Calculated properties

| crystal | space group | system | method | remark | result |
|---|---|---|---|---|---|
| A15 V3Ir | - | (110) plane strained biaxially by -2.4% | r²SCAN | doubtful | electronic density of states near the Fermi level (within about 0.2 eV) 0.620 states/eV per atom |
| NiCu6 | C2/m | - | MEAM (force field) | - | atomic volume 12 A^3/atom |
| Ca2NiN2 | C2/m | uniaxial strain ∥ [010]: -1% | optB88-vdW | - | electronic density of states near the Fermi level (within about 0.2 eV) 0.388 states/eV per atom |
| BaAuBiSe3 | P21/m | - | PET-OMat-S (machine-learned potential) | - | modulus of rigidity (Hill average) 14.30 GPa; isotropic Young's modulus in the Voigt–Reuss–Hill (VRH) scheme 37.38 GPa; VRH Poisson's ratio 0.306; aggregate compressional wave velocity V_P 2.690 km s⁻¹; v_t (polycrystal) 1.421 km s⁻¹; Θ_D (elastic) 151.4 K |
| MgHgSe2 | Pm | - | r²SCAN | - | atomic volume 28 A^3/atom |
| BaCu2TiS4 | I222 | - | r²SCAN | - | average electron effective mass 1.02 mₑ |
| CsSrCO3F | P-6m2 | - | PET-OMat-S (machine-learned potential) | - | atomic volume 18 A^3/atom |
| ZrSn3O8 | Cm | - | r²SCAN | - | average Sn-site bond length (first coordination sphere) 2.072 Å |
| C10H10Br2CdN6O2 | P-1 | - | evGW0@PBEsol | - | calculated E_g 5.0 eV |
| CoPtPd2Si5 | P3m1 | uniaxial strain ∥ [0001]: +3% | r²SCAN | - | unit cell dimension a 3.696 Å; length of lattice vector c 11.68 Å; density 7.297 g/cm³; mean NN distance 2.349 Å; minimum first-shell coordination distance d_min of Co 2.169 Å; longest Co–X distance (X = first-shell neighbor) 2.666 Å |
| CrPt4Ni3 | I4/mmm | - | GGA-PBEsol | - | magnetic moment 0.5 μ_B/atom |
| LaMn2SiN | Cmcm | -1.5% uniaxial strain along [100] | HSE | doubtful: the gap is so narrow that the bands may be crossed or inverted | calculated smallest direct gap 0.104 eV |
| La5As4Sb | R-3m | - | GGA-PBEsol | - | formation enthalpy -1.5 eV atom⁻¹ |
| cinnabar CdTe | - | [11-20]–[1-100] shear strain: +4.5% | DFT-LDA | - | strain energy per atom -2.821 meV/atom; σ_shear 0.802 GPa |
| ZrTa2SnSe8 | P2/m | uniaxial strain ∥ [010]: -2% | SCAN+rVV10 | - | strain energy per atom 3.638 meV/atom; stress along the uniaxial loading direction (positive for tension) -2.360 GPa |
| In6AlSb7 | R3m | - | SevenNet-0 (machine-learned potential) | - | formation enthalpy -0.1 eV atom⁻¹ |